Simulation summary

We ran r2SCAN+rVV10 with HSE06 band edges on a BaSrTi₂O₆(100) [perovskite (110)]/CuGaSe₂(110) junction and found that its valence band step from CuGaSe₂ to BaSrTi₂O₆ is -2.79 eV and its conduction band step from CuGaSe₂ to BaSrTi₂O₆ is -0.849 eV.
When a ZnTe(110)/RbGeI₃(110) junction is calculated with r2SCAN+rVV10 with HSE06 band edges, the valence band step from RbGeI₃ to ZnTe is 0.0507 eV and the conduction band step from RbGeI₃ to ZnTe is 1.73 eV.